crystal & space group & case & theory & lowest zone-center optical phonon frequency (negative if imaginary) [cm^-1] \\
\hline
TiNbMoCu & F-43m & (001) biaxial strain, ε∥ = +1%, ε⊥ = 0 & hybrid DFT (HSE06) & 168.6 \\